{"compound": "NiCu4Al2", "space_group": "Cm", "system": "(010) surface, 5.4 Å film", "method": "DFT-LDA", "remark": "doubtful", "D(E) averaged from about 0.2 eV below to about 0.2 eV above EF [states/eV per atom]": 0.363}
{"compound": "Au4Cu2Zn3", "space_group": "C2/m", "system": "(0 1 0) surface plane, slab thickness = 7.6 Å", "method": "r²SCAN", "remark": "doubtful", "D(E) averaged from about 0.2 eV below to about 0.2 eV above EF [states/eV per atom]": 0.324}